ziesite (V2Cu2O7) by DFT-r2SCAN => highest phonon frequency 1006 cm-1, highest longitudinal phonon frequency at gamma 1006 cm-1, mean phonon frequency 386 cm-1, Debye temperature of the mean phonon frequency 740 K, widest phonon gap 82 cm-1, zero point energy 71.7 meV/atom
half-Heusler PtScSb by DFT-r2SCAN => highest phonon frequency 267 cm-1, highest longitudinal phonon frequency at gamma 236 cm-1, mean phonon frequency 159 cm-1, Debye temperature of the mean phonon frequency 305 K, widest phonon gap 54 cm-1, zero point energy 29.6 meV/atom